Calculated properties

reaction N2* → 2 N* on Hf/N-terminated HfN(100); harmonic transition-state theory on rev-vdW-DF2 (remark: this method missed its lab check on barriers; the program warned about an electronic state; a much lower path may exist; an earlier saddle may be higher); log10 of the forward rate constant in s⁻¹ (200 °C): -15.9; log10 of the forward rate constant in s⁻¹ (300 °C): -11.2; log10 of the forward rate constant in s⁻¹ (400 °C): -7.9; log10 of the backward rate constant in s⁻¹ (300 °C, per site at unit coverages): 3.0; log10 of the reaction probability per collision from the gas (300 °C): -20.4
surface reaction SiCl2F_ads → SiCl2_ads + F_ads on NiSi(010) terminated by both Ni and Si atoms (axis convention b < a < c); harmonic transition-state theory on r2SCAN+rVV10//rev-vdW-DF2 (remark: the same calculation in rev-vdW-DF2 missed its lab check on barriers); log10 of the forward rate constant in s⁻¹ (200 °C): 7.1; log10 of the forward rate constant in s⁻¹ (300 °C): 8.0; log10 of the forward rate constant in s⁻¹ (400 °C): 8.7; log10 of the backward rate constant in s⁻¹ (300 °C, per site at unit coverages): 1.5